Computed values

* HfO2 (hafnium oxide), recoiling O atom, baddeleyite-type monoclinic phase with a < b < c and β = 99°, 192-atom cell, T = 0 K, primary knock-on atom bonded to 4 Hf, launched ~3° off [100] and 61° from head-on with a bonded neighbour, aimed to miss the O atom 2.8 Å ahead by 1.1 Å: r²SCAN molecular dynamics max. PKA displacement (E_PKA = 35.7 eV) 4.81 Å, max. PKA displacement (E_PKA = 39.1 eV) 5.37 Å, max. PKA displacement (E_PKA = 42.8 eV) 7.60 Å